| compound | symmetry | system | method | remark | weakest principal phosphorus-31 hyperfine coupling [MHz] | ³¹P A-tensor principal component of second-largest magnitude [MHz] | ³¹P principal hyperfine coupling constant (largest in magnitude) [MHz] |
|---|---|---|---|---|---|---|---|
| InP | - | In vacancy defect neighboring substitutional N on the P site, charge -2, spin 1/2, about Cs symmetry, nucleus: P with 3 In at 2.52 to 2.53 Å, 3.99 Å from the atom with the most spin, mean of 2 alike | HSE06 | the isotropic part lacks core polarization | 56.2 | 56.8 | 75.3 |
| GaP | - | H in an interstitial position neighboring substitutional O on the P site, charge +1, spin 1/2, about Cs symmetry, nucleus: P with 4 Ga at 2.33 to 2.36 Å, 2.33 Å from the atom with the most spin, mean of 2 alike | HSE06 | this charge is never the stable one; the isotropic part lacks core polarization | 29.7 | 33.1 | 77.0 |
| 4H-SiC | P63mc | F on C's site next to P on C's site, 4H polytype, charge +1, spin 1/2, on the quasi-cubic site of C and the quasi-cubic site of C, about C1 symmetry, nucleus: P with 4 Si at 2.16 to 2.24 Å, part of the defect, 3.54 Å from the atom with the most spin | HSE06 | the isotropic part lacks core polarization | 47.3 | 47.8 | 66.5 |